DFT results

Mn2FeB2 (space group P4/mbm) by DFT-r2SCAN → rigidity modulus 164 GPa, Young's modulus 394 GPa
Zn2CdMgS4 (space group I-42m) by DFT-r2SCAN → E_form -1.1 eV atom⁻¹